A15 V3Ga [Pm-3n] was studied in PET-OMat-S (machine-learned potential), where its cell volume per atom equals 14 Å3/atom.